| compound | space group | case | method | remark | result |
|---|---|---|---|---|---|
| FeCo2Zn | Fm-3m | - | PBEsol+SOC | - | net magnetic moment 1.19 μB/atom |
| Li2RbTlTe2 | P4mm, tetragonal | - | r²SCAN | doubtful: it includes the strain energy of another functional's geometry | formation energy -1.00 eV/atom |
| NiTa2ZrSi4 | Pm, monoclinic | - | SevenNet-0 (machine-learned potential) | - | shear modulus (Hill average) 46.19 GPa; Young's modulus (Hill average) 125.3 GPa; highest zone-centre vibration of the computed cell 427.0 cm⁻¹; Poisson's ratio (Hill average) 0.356; longitudinal speed of sound in a polycrystal 5.027 km/s; transverse speed of sound in a polycrystal 2.374 km/s |
| CeCuOS | P4/nmm | - | r²SCAN | - | density of states within about 0.4 eV of the Fermi level 0.700 states/eV per atom; spin polarisation near the Fermi level 95.49 %; largest spin moment on one atom 0.915 μB |
| GaAlPt2Rh | Cmmm, orthorhombic | superlattice period 2 + 2 | GGA-PBEsol | - | formation energy -0.71 eV/atom |
| ZnCdCa2S4 | Pmm2, orthorhombic | - | SOGGA | - | volume 25.6 Å³/atom |
| PbSn2GaIr4 | P-6m2, hexagonal | superlattice period 1 + 1 | SCAN+rVV10 | - | formation energy -0.07 eV/atom |
| Pt4IrCoMn2 | P4/mmm, tetragonal | superlattice period 2 + 2 | GGA-PBEsol | not the ground state | formation energy -0.20 eV/atom |
| Cu2NaKTe2 | P-3m1, trigonal | - | r²SCAN | - | bulk modulus 35 GPa |
| PdB | Pnma, orthorhombic | - | PET-OMat-S (machine-learned potential) | doubtful: it relaxed to a cell whose proportions differ from the given one's by over 8% | volume 10.8 Å³/atom |
| LaCaSe2 | P4/mmm, tetragonal | - | r²SCAN | - | density of states within about 0.4 eV of the Fermi level 0.359 states/eV per atom |
| ZrCuAgS3 | Cmcm, orthorhombic | - | GGA-PBEsol | - | formation energy -0.84 eV/atom |
| SnZnHf4 | P4/mmm, tetragonal | superlattice period 1 + 1 | GGA-PBEsol | - | computed band gap 0.00 eV |
| PdPtHf6 | Pm-3, cubic | - | HSE12s | - | computed band gap 0.00 eV |
| NiPtCo | P-6m2, hexagonal | - | GGA-PBEsol | - | density of states within about 0.4 eV of the Fermi level 1.290 states/eV per atom; spin polarisation near the Fermi level -70.82 %; largest spin moment on one atom 1.882 μB; orbital moment of the most magnetic element 0.045 μB |
| Ag2Au8NbTa | P4/mmm, tetragonal | superlattice period 1 + 1 | PET-MAD-S 1.6 (machine-learned potential) | - | shear modulus (Hill average) 34.60 GPa; Young's modulus (Hill average) 95.16 GPa; elastic constant C11 184.8 GPa; elastic constant C12 103.4 GPa; elastic constant C13 103.0 GPa; elastic constant C33 157.6 GPa |
| CoNbTaTi | F-43m, cubic | - | RPA@r2SCAN | - | formation energy -0.04 eV/atom |
| BiYO3 | P3m1, trigonal | superlattice period 1 + 1 | MS1 | - | mean electron effective mass 0.50 m_e |
| Pb3In3Ir4 | P2/m, monoclinic | superlattice period 1 + 1 | PET-OMAD-S (machine-learned potential) | - | bulk modulus 126 GPa |
| SnMg2SiN4 | Pm, monoclinic | superlattice period 2 + 2 | GGA-PBEsol | - | volume 12.3 Å³/atom |
| GaAlZnV | Pmm2, orthorhombic | superlattice period 4 + 4 | MS-PBEl | doubtful: it includes the strain energy of another functional's geometry | formation energy -0.19 eV/atom |
| Mg2CdTi | P4/mmm, tetragonal | - | SevenNet-0 (machine-learned potential) | - | bulk modulus 53 GPa |
| Sc2LiNaS4 | P3m1, trigonal | superlattice period 1 + 1 | GGA-PBEsol | - | computed band gap 1.36 eV |
| TiNi4 | R-3m | - | LDA | - | net magnetic moment 0.24 μB/atom |
| Sc2NiRuGa2 | Pmma | 2 + 2 superlattice | GGA-PBEsol | - | formation energy -0.61 eV/atom |
| ZrNbMo2SiGe | P21 | 2 + 2 superlattice | GGA-PBEsol | - | volume 16.1 Å³/atom |
| ZrLaP2 | R-3m, rhombohedral | - | r²SCAN | - | formation energy -1.66 eV/atom |
| Mo3Cr3Ge2 | R-3, rhombohedral | superlattice period 2 + 2 | SevenNet-0 (machine-learned potential) | - | bulk modulus 202 GPa |
| Pd2TeSeS2 | P21 | 4 + 4 superlattice | GGA-PBEsol | - | mean distance from Se to its 3 nearest neighbours 2.388 Å; mean distance from Te to its 3 nearest neighbours 2.528 Å |
| Ni2Ir3 | R-3m, rhombohedral | - | GGA-PBEsol | - | volume 12.8 Å³/atom |
| SnIn2LiSr | I4mm, tetragonal | - | HSE | - | volume 26.8 Å³/atom |
| PtAlMo6 | P-4m2, tetragonal | superlattice period 2 + 2 | r²SCAN | - | density of states within about 0.4 eV of the Fermi level 0.743 states/eV per atom |